Computed values

Calculations on a B_Si center in silicon-I (charge -1, Td symmetry, local vibrational mode: the only one, 3-fold degenerate) with r2SCAN yield a proportion of the vibrational mode's kinetic energy localised on the boron of the defect of 0.79, a squared amplitude of the normalized mass-weighted eigenvector on a Si atom 2.08 Å from the defect B, largest of 3 such values of 0.05, a squared amplitude of the normalized mass-weighted eigenvector on a Si atom 2.08 Å from the defect B, 2nd largest of 3 such values of 0.05, a kinetic energy fraction of the mode localized on a Si neighbor at 2.09 Å from the defect B of 0.05 and a kinetic energy fraction of the mode localised on the 3rd largest contributor of the 3 Si neighbours at 2.08 Å from the defect B of 0.05.
With r2SCAN, we obtain for a C_i center in germanium-I (at the measured lattice, charge +1, C2v symmetry, local vibrational mode: the highest of 2, mainly a stretch of Ge-C) a proportion of the vibrational mode's kinetic energy localised on the carbon of the defect of 0.90, a kinetic energy fraction of the mode localized on a Ge neighbor at 1.85 Å from the defect C of 0.10 and a tilt of the defect C atom's oscillation direction away from ⟨100⟩ of 0 °.
With r2SCAN, we obtain for Mg on Al's site next to interstitial H in α-Al2O3 in R-3c (charge +2, C1 symmetry, local vibrational mode: the 3rd highest of 3, a bend or wag of H across its bond to O) a proportion of the vibrational mode's kinetic energy localised on the hydrogen of the defect of 0.91, a squared amplitude of the normalised mass-weighted eigenvector on one O atom at a distance of 1.00 Å from the defect H of 0.05 and an angle between the c axis and the displacement of the defect H atom of 81 °.
Calculations on a H_i center in wurtzite gallium(III) nitride in P6_3mc, No. 186 (charge -1, C3v symmetry, local vibrational mode: the 2nd highest of 2) with r2SCAN yield a proportion of the vibrational mode's kinetic energy localised on the hydrogen of the defect of 0.94 and an angle between the c axis and the displacement of the defect H atom of 2 °.
Calculations on Ti on Si's site next to interstitial C in 4H-SiC in P63mc (4H polytype, charge 0, Cs symmetry, local vibrational mode: the 3rd highest of 3, mostly of atoms other than the defect's C, in a phonon gap) with r2SCAN yield a squared amplitude of the mode's normalized mass-weighted eigenvector on one C atom 1.34 Å from the defect's C of 0.56, a fraction of the mode's kinetic energy on a nearby Si atom of 0.11, a kinetic energy fraction of the mode localized on a Ti neighbor at 2.00 Å from the defect C of 0.06 and a proportion of the vibrational mode's kinetic energy localised on the carbon of the defect of 0.04.
Calculations on Mg on Si's site next to Si on N's site in beta-Si3N4 in P63/m (charge -2, C1 but nearly Cs symmetry, local vibrational mode: the 4th highest of 4 found about its light atoms, mostly of atoms other than the defect's Mg, in a phonon gap) with r2SCAN (remark: further local modes may be missing) yield a fraction of the mode's kinetic energy on an N atom 1.94 Å from the defect's Mg (larger fraction of 2 such atoms) of 0.24, a squared amplitude of the normalised mass-weighted eigenvector on a nearby Si atom (highest value among 3 such atoms) of 0.07, a squared amplitude of the normalised mass-weighted eigenvector on one N atom at a distance of 2.28 Å from the defect Mg of 0.07, a mode kinetic energy fraction on the 2nd-largest contributor of 3 nearby Si atoms of 0.07, a proportion of the vibrational mode's kinetic energy carried by an N neighbour 1.94 Å away from the Mg of the defect (lesser share of 2 such neighbours) of 0.06 and a proportion of the vibrational mode's kinetic energy localised on the magnesium of the defect of 0.02.
With r2SCAN, we obtain for the H_i–C_Si complex in α-quartz silicon dioxide in P3_221, No. 154 (charge +1, C1 symmetry, local vibrational mode: the 2nd highest of 6) a proportion of the vibrational mode's kinetic energy localised on the carbon of the defect of 0.67, a squared amplitude of the normalised mass-weighted eigenvector on one O atom at a distance of 1.27 Å from the defect C of 0.21, a squared amplitude of the normalised mass-weighted eigenvector on one O atom at a distance of 1.28 Å from the defect C of 0.07 and an angle between the c axis and the displacement of the defect C atom of 51 °.
Calculations on F on O's site next to interstitial H in HfZrO4 in Pc (polar orthorhombic phase, Hf and Zr in alternate (001) planes, charge -2, at a 3-fold site of O, C1 symmetry, local vibrational mode: the 2nd highest of 3) with r2SCAN yield a proportion of the vibrational mode's kinetic energy localised on the hydrogen of the defect of 0.97.
With r2SCAN, we obtain for the H_i–As_C complex in cubic diamond (carbon) (charge 0, C3v symmetry, local vibrational mode: the highest of 2, mainly a stretch of As-H) a proportion of the vibrational mode's kinetic energy localised on the hydrogen of the defect of 0.99 and a tilt of the defect H atom's oscillation direction away from ⟨111⟩ of 1 °.
With r2SCAN, we obtain for the H_i–Si_Hf complex in ferroelectric orthorhombic hafnium dioxide (charge -1, C1 symmetry, local vibrational mode: the highest of 6, mainly a stretch of Si-H) a proportion of the vibrational mode's kinetic energy localised on the hydrogen of the defect of 0.97 and a proportion of the vibrational mode's kinetic energy localised on the silicon of the defect of 0.03.
Calculations on the O_i–Al_Ga complex in InGaZnO4 (IGZO) in P2/m, No. 10 (Ga and Zn ordered in rows, charge +2, C1 symmetry, local vibrational mode: the 2nd highest of 5) with r2SCAN yield a proportion of the vibrational mode's kinetic energy localised on the aluminum of the defect of 0.36, a fraction of the mode's kinetic energy on an O atom 1.77 Å from the defect's Al (larger fraction of 2 such atoms) of 0.29 and a proportion of the vibrational mode's kinetic energy carried by an O neighbour 1.77 Å away from the Al of the defect (lesser share of 2 such neighbours) of 0.25.
Calculations on the H_i–Si_In complex in bixbyite indium sesquioxide in Ia-3, No. 206 (charge +2, C1 symmetry, local vibrational mode: the 7th highest of 7, mainly a stretch of O-Si) with r2SCAN yield a fraction of the mode's kinetic energy on an O atom 1.69 Å from the defect's Si (larger fraction of 2 such atoms) of 0.38, a proportion of the vibrational mode's kinetic energy carried by an O neighbour 1.69 Å away from the Si of the defect (lesser share of 2 such neighbours) of 0.22, a proportion of the vibrational mode's kinetic energy localised on the silicon of the defect of 0.22, a squared amplitude of the normalised mass-weighted eigenvector on one O atom at a distance of 1.67 Å from the defect Si of 0.07 and a tilt of the defect Si atom's oscillation direction away from ⟨100⟩ of 22 °.
With r2SCAN, we obtain for C on O's site next to interstitial H in monoclinic ZrO2 in P21/c (charge +1, at a 3-fold site of O, C1 symmetry, local vibrational mode: the 3rd highest of 3, mainly a stretch of O-C) a proportion of the vibrational mode's kinetic energy localised on the carbon of the defect of 0.63 and a squared amplitude of the normalised mass-weighted eigenvector on one O atom at a distance of 1.50 Å from the defect C of 0.31.